According to r²SCAN, Hf substituting for Np in NpP (space group Fm-3m) (1 in 16) has a DOS within ~0.4 eV of E_F of 0.962 states/eV per atom, a spin polarisation of the electronic states near the Fermi level of 62.96 %, a net spin magnetization integrated over the cell of 54.08 μB and a maximum site-projected spin moment of 3.593 μB.